Calculated properties

- orthorhombic ordered Rb0.5Li0.5GdS2 (Cmcm): r2SCAN average spin moment per Gd atom including induced moments 7 μB
- SnV2O6 (C2/m): r2SCAN average spin moment per V atom including induced moments 1 μB
- AuRuF6 (C2/m): r²SCAN+rVV10 average spin moment per Ru atom including induced moments 3 μB
- Co(CH4N2S)2(SCN)2 (P-1): r²SCAN+rVV10 average spin moment per Co atom including induced moments 3 μB